TiN (titanium nitride) [Fm-3m, cubic], chlorine interstitial defect, alternative low-energy site, Cl kicks out a host N atom and occupies its site, coordinated by 6 Ti and 10 N, 0.13 Å from the nearest ideal N position, with host N displaced off-lattice
functional: r²SCAN
remark: not checked against measurements; the small cell strains the interstitial, raising its energy
ΔE without ZPE vs. the lowest-energy r2SCAN site (Cl next to 6 Ti and 6 N, host N off-lattice): 0.10 eV

AuAl2 (purple plague) [Fm-3m, cubic], nitrogen interstitial defect, other low-energy N position, 3 Al + 1 Au coordination, distance to nearest ideal Al site 1.51 Å
functional: r²SCAN
remark: not checked against measurements
E − E_ref (no ZPE, ref. = most stable site in r2SCAN, with N adjacent to 4 Al + 1 Au): 0.07 eV

Mo3Si (trimolybdenum silicide) [Pm-3n, cubic], fluorine interstitial defect, other low-energy F position, 1 Si + 3 Mo coordination, distance to nearest ideal Si site 1.35 Å
functional: PBEsol on rescaled r²SCAN geometries
remark: not checked against measurements
E − E_ref (no ZPE, ref. = most stable site in r2SCAN, with F adjacent to 1 Si + 3 Mo): 0.01 eV

Ti2AlN [P63/mmc, hexagonal], hydrogen interstitial defect, other low-energy H position, 3 Al + 2 Ti coordination, distance to nearest ideal Al site 1.72 Å
functional: RPBE on rescaled r²SCAN geometries
remark: not checked against measurements
E − E_ref (no ZPE, ref. = most stable site in r2SCAN, with H adjacent to 1 Al + 3 Ti): 0.13 eV

TiSi2 (titanium disilicide) [Fddd, orthorhombic], phosphorus interstitial defect, another low site, P takes a site of Si and pushes that atom out, P next to 5 Si and 5 Ti, host Si displaced off the lattice sites, 0.21 Å from the nearest ideal Si site
functional: r²SCAN+rVV10 on rescaled r²SCAN geometries
remark: not checked against measurements; a lower, broken-up form of the interstitial isn't counted
relative energy (above r2SCAN's most stable site, which has P next to 4 Si and 4 Ti, host Si displaced off the lattice sites; without zero-point energy): 0.03 eV

Pd2Si (palladium silicide) [P-62m, hexagonal], oxygen interstitial defect, alternative low-energy site, O coordinated by 2 Si, 1.75 Å from the nearest ideal Si position
functional: r²SCAN
remark: not checked against measurements
relative energy (above r2SCAN's most stable site, which has O next to 2 Si, host Si displaced off the lattice sites; without zero-point energy): 0.12 eV

TaN (tantalum nitride) [P-6m2, hexagonal], carbon interstitial defect, another low-lying site, C displaces N and occupies its site, adjacent to 6 Ta (host N off the lattice sites), 0.03 Å from the nearest ideal N site
functional: r²SCAN+rVV10 on rescaled r²SCAN geometries
remark: not checked against measurements
relative energy (above r2SCAN's most stable site, which has C next to 1 N, host N displaced off the lattice sites; without zero-point energy): 0.05 eV

Cu [Fm-3m], interstitial He, another low site, He next to 6 Cu, 1.79 Å from the nearest ideal Cu site
functional: r²SCAN+rVV10 on rescaled r²SCAN geometries
remark: not checked against measurements
energy relative to the most stable r2SCAN site (He with 4 Cu neighbors) excluding zero-point energy: 0.04 eV